DFT results

Calculations on the Sc-vacancy pair (Sc_Zr–v_O) in monoclinic ZrO2 (charge +2, spin 1/2, on the O site with 3 Zr at a mean 2.09 Å, about C1 symmetry, nucleus: Zr with 7 O at 2.03 to 2.27 Å, 2.22 Å from the atom with the most spin) with r2SCAN on HSE06 geometries (remark: the sign means little, as η is near 1) yield a ⁹¹Zr quadrupole coupling constant C_Q of 20.8 MHz.